LDA+U predicts that Ta3VN4O4 [Cm] (remark: doubtful) has a hole mass (harmonic mean over directions) of 1.404 m_e. PBEsol predicts that Zr5Nb [Pmm2] has a density of states within about 0.2 eV of the Fermi level of 1.140 states/eV per atom. PBEsol predicts that WMo2Si6 [C222] has a longest distance from Si to its first shell of neighbours of 2.671 Å. PBE gives β-Ni3Sb [Fm-3m] (remark: without LO-TO splitting) a highest zone-center phonon frequency of 220 cm⁻¹.